At the optB88-vdW//rev-vdW-DF2 level, CH3CH(CH2)N adsorbed on Co/Si-terminated CoSi2(110) (remark: the same calculation in rev-vdW-DF2 missed its lab check) shows a formation energy w.r.t. CH4(g) + NH3(g) + H2(g) of 1.62 eV.
At the PBEsol on r2SCAN geometries level, interstitial Ni in amorphous GeO2 (in charge state 0, mean value across supercells) (remark: not checked against measurements; a learned potential made the glass; charge or spin leaves the guest in some cells; an electronic state is unsure) shows an activation barrier for moving 10 Å from the ground-state site of 1.78 eV.
According to RPBE-D3(0) on r2SCAN+rVV10 geometries, an isolated F atom on free-standing pristine single-layer 1H-MoS2 (at the landing position) has a total spin moment M_s of 1 Bohr magnetons.
At the ωB97M-V/SMD//B3LYP-D4 level, the aqueous scission of the silicon–nitrogen bond in Si(CH3)2(NH2)-NHSiH3 (a molecular model for SiCN) by H3PO4 in the presence of H3O⁺ (extra explicit H2O: 3, etchant: 1 mol/L, preassociated, mechanism: associative) (remark: this method missed its lab check; the vibrations don't confirm a saddle; ωB97M-V's Si-N barriers are far below those from measured etch rates) shows a ΔG‡ component at 25 °C from the electronic energy in vacuum of 115.1 kJ mol⁻¹, a continuum solvation contribution to the Gibbs energy of activation at 25 °C of -94.7 kJ mol⁻¹, a ZPE part of the Gibbs barrier (25 °C) of -0.9 kJ mol⁻¹, a thermal enthalpy term ΔH‡_therm of the Gibbs energy of activation at 25 °C of -0.5 kJ mol⁻¹ and an activation entropy term −TΔS‡ at 25 °C of 2.0 kJ mol⁻¹.
At the DD-PBE0 on HSE06 geometries level, a Mn substitutional on Si in zinc-blende Si0.5Ge0.5 (atomically ordered alloy, net charge -2, electron spin 5/2, point symmetry close to -43m) shows a total germanium spin population of 0.30 electrons, a total manganese spin population of 4.40 electrons and a total silicon spin population of 0.29 electrons.
At the RPBE//rev-vdW-DF2 level, the reaction Al(N(CH3)2)2Cl* → Al(N(CH3)2)Cl* + N(CH3)2* on Al/Ru-terminated RuAl(110) shows an E_a from the adsorbed reactant of 0.74 eV and an apparent activation energy relative to the gas-phase reactant of -0.40 eV.
According to rev-vdW-DF2, H abstraction, Mo((CH3)3CN)2(N(CH3)2)2(ads) → Mo((CH3)3CN)2(CH3NCH2)(N(CH3)2)(ads) + H(ads), on Mo(110) with 14.3 Zn atoms/nm² preadsorbed (simulation cell of 1.75 nm² in the surface plane) has a stretched C-H bond length in the TS geometry (bond breaking) of 2.49 angstrom, a transition-state imaginary-mode wavenumber with immobile slab atoms, sign dropped of 159 1/cm, a q_Bader(ads) at the TS of -0.37 e and a ZPE correction to the forward barrier of -0.23 eV.
According to rev-vdW-DF2, the band of the Hf-F stretch of F bonded to three Hf (mixed with the skeletal bend at Hf bonded to four F and three O; skeletal bend at Hf bonded to five F and three O; 3 modes per cell) on fluorinated monoclinic HfO2(-111), with 18.3 F per nm² (lateral cell size 1.3 nm²) (remark: not checked against measurements; less sure, as it couples to atoms that were held) has an IR intensity per cell with the field normal to the surface of 0.1 km/mol.
According to r2SCAN with semicore states, an O atom (bonded to 4 In at 2.10 to 2.37 Å) in amorphous In-Ga mixed oxide with a molar In-to-Ga ratio of 3:1 (defect-free quenched configuration #5) (remark: such values missed their lab check; a learned potential made the glass) has a ¹⁷O NMR quadrupolar coupling parameter C_Q of 2.60 MHz.
At the r2SCAN on HSE06 geometries level, Co on Al's site in α-Al2O3 (R-3c) (charge -2, spin 1, about C3 symmetry, nucleus: O with 3 Al at 1.78 to 1.90 Å and 1 Co at 2.18 Å, 2.18 Å from the atom with the most spin, mean of 3 alike) (remark: in a test radical the isotropic part was over 25% off the all-electron value) shows a ¹⁷O Fermi contact term of -19.9 MHz and an electron–nuclear dipolar coupling constant T for ¹⁷O (A∥ = A_iso + 2T) of -3.04 MHz.
At the harmonic transition-state theory on optB88-vdW//rev-vdW-DF2 level, the reaction Si3H8* → SiH3SiH2* + SiH3* on Ni-terminated δ-Ni2Si(100) (axes b < a < c) precovered with 2.9 CH2CHCH2 per nm² (simulation cell of 1.05 nm² in the surface plane) (remark: the same calculation in rev-vdW-DF2 missed its lab check on clean surfaces' barriers; the layer rearranges into a higher form than its reference, and a lower one may exist; an adsorbate has partly split; it may split as it lands) shows a log10 k_fwd (s⁻¹) at 200 °C of 6.2, a log10 k_fwd (s⁻¹) at 300 °C of 7.4 and a log10 k_fwd (s⁻¹) at 400 °C of 8.3.
At the DFT-r2SCAN level, zinc-blende SiC (3C, F-43m) with 3.12% Pb substitution on the C sublattice (1.5×10²¹ dopants/cm³) (host at its undoped r2SCAN lattice constants, with an ordered array of neutral impurities) (remark: not checked against measurements) shows an average relative change in lattice parameter for an unconstrained cell of 1.280 %, a solute lattice expansion coefficient (linear strain per solute number density) of 8.47 Å^3 and a computed band gap change due to dopant-induced lattice strain alone of 0.025 eV.
According to DFT-r2SCAN, PtAl2 (Fm-3m) (fluorite-type structure, in shear on (001) along [110], other stresses relaxed) (remark: past the first instability in r2SCAN) has a true shear stress at a shear strain of 10.5% of 5.06 GPa, a true shear stress at a shear strain of 14% of 6.41 GPa, a true shear stress at a shear strain of 17.5% of 7.45 GPa, a true shear stress at a shear strain of 21% of 8.31 GPa, a true shear stress at a shear strain of 24.5% of 9.34 GPa and a true shear stress at a shear strain of 28% of 10.3 GPa.
According to DFT-r2SCAN, an O vacancy holding one H (charge 0; as H on metal; the missing O was bonded to 1 Ga and 3 Zn; nearest metals Zn at 1.5 Å, Ga at 2.0 Å, Zn at 2.5 Å, Ga at 3.1 Å and Zn at 3.1 Å) in amorphous In-Ga-Zn oxide (In:Ga:Zn = 1:3:6) (remark: not checked against measurements; a learned potential made the glass; this form is never the stable one in HSE06) has a standard deviation of the complete electron paramagnetic resonance line shape from hyperfine coupling to indium, gallium and hydrogen nuclei of 88.7 mT, a standard deviation σ of the entire In, Ga and H hyperfine pattern in ESR after removing the nucleus with the largest contribution of 13.5 mT and a spin PR (fraction of the ~150-atom supercell) of 0.044.
At the rev-vdW-DF2 level, the decomposition of surface-bound SiH2Cl2 to surface-bound SiH2Cl and Cl on Si-terminated NiSi2(111) bearing an Cl precoverage of 8.7 per nm² (simulation cell of 1.15 nm² in the surface plane) (remark: the barrier may be too high, as the path starts above the reactants' lowest state; the surface itself rearranges; the layer rearranges into a higher form than its reference, and a lower one may exist) shows a stretched Cl-Si bond length in the TS geometry (bond breaking) of 2.62 angstrom, a transition-state imaginary-mode wavenumber with immobile slab atoms, sign dropped of 210 1/cm, a q_Bader(ads) at the TS of -0.16 e and a ZPE correction to the forward barrier of -0.02 eV.
At the DFT-HSE06 level, a S substitutional on O in bixbyite La2O3 shows a 0–0 transition energy for hole capture starting from charge state -1 of 4.55 eV, a lattice reorganization energy λ (h⁺ capture, initial q = -1) of 0.86 eV, a mean phonon energy ħω for hole capture at q = -1 of 46 meV, a lower limit on the Huang–Rhys factor for hole capture by a center of charge -1 of 18.6, a classical barrier for nonradiative hole capture in charge state -1 of 3.93 eV and a PL peak position for radiative hole capture by the -1 charge state of 3.68 eV.